| compound | case | theory | shortest Pt-Rh distance from the solute [Å] | Bader charge of solute Pt [e] | Voronoi volume V$_{V}$ of solute Pt [Å³] |
|---|---|---|---|---|---|
| fcc Rh Σ3(112)[1$\bar{1}$0] symmetrical tilt grain boundary with Pt solute | most stable site, one solute atom per 0.71 nm² | r²SCAN | 2.67 | -0.30 | 15.1 |